First-principles data

compound	space group	system	functional	remark	result
TiSi₂	Fddd, no. 70	La diffusion by exchange with a vacancy, Si-site substitutional–vacancy pair, vacancy also on the Si site, a shortest and c longest axis	PBEsol on r2SCAN geometries	not checked against measurements; activation energies built on it missed their lab check	migration barrier in all three dimensions 2.19 eV; highest saddle-point energy for solute jumps, relative to the most stable solute–vacancy pair 1.43 eV
single Al adatom on the mixed Al/Zr-terminated (100) surface of L1_2-Al₃Zr	-	ideal bulk truncation, energetically most favorable termination	r2SCAN meta-GGA	this method missed its lab check on pure metals' adatoms	migration barrier 0.32 eV; Q (E_f + Em) for the stoichiometric crystal at 300 °C 1.43 eV
osmium vacancy at the aluminum-terminated (111) face of OsAl in the CsCl structure	-	ideal bulk truncation, energetically most favorable termination	RPBE	the same calculation in r2SCAN missed its lab check on pure metals' adatoms; may depend on the cell's size; this ideal face wouldn't be stable in equilibrium; uses lower magnetic states in which it wasn't relaxed	migration barrier 2.00 eV
Nb	Im3̄m, no. 229	Mo diffusion by exchange with a vacancy, occupying the Nb lattice site, associated with a missing Nb atom	r2SCAN meta-GGA	not checked against measurements	migration barrier in all three dimensions 1.26 eV; highest saddle-point energy for solute jumps, relative to the most stable solute–vacancy pair 1.26 eV; binding energy of the solute–vacancy pair (positive values mean binding) 0.10 eV
α-BeO	-	diffusion of interstitial H, path: the lowest for long-range travel within one plane, charge +1	r2SCAN meta-GGA	not checked against measurements	migration barrier 0.70 eV
fcc Ir	Fm-3m	Au migration by the vacancy mechanism, path: the lowest for long-range travel, on Ir's site, paired with a vacancy of Ir	GGA-PBEsol	-	migration barrier 2.87 eV
RuAl	Pm3̄m, no. 221	Mo diffusion by exchange with a vacancy, occupying the Al lattice site, associated with a missing Al atom	RPBE on r2SCAN geometries	not checked against measurements; activation energies built on it missed their lab check	migration barrier in all three dimensions 3.69 eV; highest saddle-point energy for solute jumps, relative to the most stable solute–vacancy pair 3.69 eV
the Cu adatom on Al-terminated D513 Cu2Al3(0001)	-	ideal cut	RPBE	the same calculation in r2SCAN missed its lab check on pure metals' adatoms; no saddle was resolved above the path's highest minimum; the saddle point is unconfirmed; another, rearranged cut of this plane is lower; this ideal face wouldn't be stable in equilibrium	migration barrier 1.08 eV
fcc Cu	-	diffusion of interstitial O, path: the lowest for long-range travel	r2SCAN meta-GGA	-	migration barrier 0.61 eV
diffusion of the Si self-interstitial along the coincidence interface of Si-terminated CoSi2(111) with Ru(0001)	-	coincidence lattice with 7:13 surface cells, θ = 5.2°, ε(Ru) = 2%, 2%	RPBE	the same calculation in r2SCAN missed its lab check; an idealized interface; metastable, as the host can rebuild around the defect; the defect's lowest form includes an antisite, and might come apart	migration energy along [1̄01] 1.82 eV; migration energy along [12̄1] 1.82 eV; migration barrier along the easiest direction, referenced to bulk -0.79 eV; migration barrier in the easiest direction minus the bulk's, plus the segregation energy -2.29 eV
4H-SiC	P63mc	Te migration by the vacancy mechanism, path: the lowest for long-range travel within one plane, on Si's site, paired with a vacancy of Si, charge -2	GGA-PBEsol	not checked against measurements	migration barrier 4.76 eV; migration volume ΔVm = ∂Em/∂P 6.7 Å^3; biaxial strain sensitivity of the activation energy for migration, (001) plane, tension positive -236 meV/%; min. dE_m/dε over orientations (uniaxial stress ∥ [100], tensile ε > 0) -144 meV/%; largest (most positive) strain coefficient of the migration energy among orientations, under uniaxial tension along [100] -29 meV/%
Si adatom on the Si-terminated (100) surface of FeB-type HfSi	-	ideal bulk truncation, energetically most favorable termination	RPBE	the same calculation in r2SCAN missed its lab check on pure metals' adatoms; uses lower magnetic states in which it wasn't relaxed; this ideal face wouldn't be stable in equilibrium	migration energy along [010] 0.67 eV; migration energy Em for motion across [010] 1.22 eV